Calculated properties

We ran HSE06 on La$_{5}$YAs$_{6}$ (C2/m) and found that its near-Fermi-level density of states (DOS, window half-width ≈ 0.4 eV) is 0.059 states/eV per atom.

When MoSn$_{2}$ (P6$_{2}$22) is calculated with TM, the near-Fermi-level density of states (DOS, window half-width ≈ 0.4 eV) is 0.484 states/eV per atom.

When TaMo$_{3}$Se$_{8}$ (P-6m2) ((0001) biaxial strain, ε = +0.8%) is calculated with r2SCAN+D3(BJ), the near-Fermi-level density of states (DOS, window half-width ≈ 0.4 eV) is 0.193 states/eV per atom, the E$_{strained}$ − E$_{unstrained}$ is 1.736 meV atom⁻¹ and the avg. in-plane stress (+ = tension) is 1.778 GPa.

We ran N12-SX on Hf$_{3}$ZrSe$_{3}$Te$_{5}$ (P3m1) (at a pressure of 2 GPa) and found that its near-Fermi-level density of states (DOS, window half-width ≈ 0.4 eV) is 0.146 states/eV per atom.